Computed values

* ZrC (Fm-3m), interstitial F, F takes a site of C and pushes that atom out, under 1 bar of F2, if no compound forms: r2SCAN (remark: not checked against measurements; beyond the dilute limit, so only a formal value) log10 of the solubility in F atoms per host atom (100 °C) 9.0, log10 of the solubility in F atoms per host atom (400 °C) 3.7, log10 of the solubility in F atoms per host atom (800 °C) 1.3
* Ni2Al3 (P-3m1), interstitial F, under 1 bar each of HF and H2, if no compound forms: r2SCAN (remark: not checked against measurements) log10 of the solubility in F atoms per host atom (100 °C) -6.5, log10 of the solubility in F atoms per host atom (400 °C) -5.5, log10 of the solubility in F atoms per host atom (800 °C) -4.9
* CoSi2 (Fm-3m), interstitial F, under 1 bar of F2, if no compound forms: r2SCAN (remark: not checked against measurements; beyond the dilute limit, so only a formal value) log10 of the solubility in F atoms per host atom (100 °C) 6.5, log10 of the solubility in F atoms per host atom (400 °C) 2.3, log10 of the solubility in F atoms per host atom (800 °C) 0.5